DFT results

compound	space group	case	method	D(E) averaged from about 0.2 eV below to about 0.2 eV above EF [states/eV per atom]
GePd₂Si	P2₁/m	+1.5% uniaxial strain parallel to [010]	LAK	0.251